Calculated properties

* orthorhombic LaTmSc₂O₆ (Pmc2₁): r²SCAN energy above competing phases 36 meV/atom
* cubic Tl₂GaTi(AsO₄)₃ (P2₁3): r²SCAN energy above competing phases 2 meV/atom, cohesive energy 4.55 eV/atom
* Pb2FeTaO6 (R3): r²SCAN+U (remark: with spin-orbit coupling) energy above competing phases 46 meV/atom
* trigonal ZnBe₃₁O₃₂ (P3m1): r²SCAN energy above competing phases 22 meV/atom, cohesive energy 6.20 eV/atom
* monoclinic Ca₂AlGeO₆ (P2₁/c): r²SCAN+rVV10 energy above competing phases 103 meV/atom, states at Fermi level 0.36 per eV per atom
* Cs5RbIn2Bi2As2 (C2/m): r²SCAN+rVV10 energy above competing phases 25 meV/atom
* tetragonal Tm₃As₂S₃ (I4/mmm): r²SCAN+rVV10 energy above competing phases 42 meV/atom, states at Fermi level 0.15 per eV per atom
* monoclinic BaReOs₃Si₄ (Cm): r²SCAN energy above competing phases 77 meV/atom, states at Fermi level 0.44 per eV per atom
* BaCuO2 (Cmcm): r²SCAN+U energy above competing phases -25 meV/atom
* monoclinic Ga₁₅P₅Se₁₁ (Cm): r²SCAN+rVV10 energy above competing phases 30 meV/atom
* hexagonal CaHf₃B₈ (P6/mmm): r²SCAN energy above competing phases 28 meV/atom, states at Fermi level 0.18 per eV per atom
* tetragonal Li₂HgSiO₄ (I-42m): r²SCAN energy above competing phases 22 meV/atom
* rhombohedral Rh₃PbBiS₂ (R-3m): r²SCAN (remark: with spin-orbit coupling) energy above competing phases 43 meV/atom
* orthorhombic GeSi₇C₈ (Pmm2): r²SCAN energy above competing phases 50 meV/atom
* AsTe2 (C2): r²SCAN+rVV10 (remark: with spin-orbit coupling) energy above competing phases 31 meV/atom
* FeSeS (Pmn21): r²SCAN+rVV10 energy above competing phases 21 meV/atom